Formula; System; Functional; Change in harmonic wavenumber when the defect's boron-11 atom is replaced by boron-10 [cm⁻¹]
4H-silicon carbide; B-for-Si substitution next to an O interstitial (B_Si–O_i), 4H polytype, charge 0, C1 but nearly Cs symmetry, local vibrational mode: the 2nd highest of 3; DFT (r2SCAN); 25.7